When a dilute As solute in α-MoGe$_{2}$ is calculated with r²SCAN (remark: it replaces Ge), the E$_{sol}$ at the solubility limit is 0.14 eV and the ΔV is 0.4 Å³ per solute atom.

When the (10-110) surface of PbSb2Te4 in R-3m (ending in Te over Sb) is calculated with r²SCAN+rVV10, the mean tensile surface stress (τ$_{11}$ + τ$_{22}$)/2 is 0.0 N/m.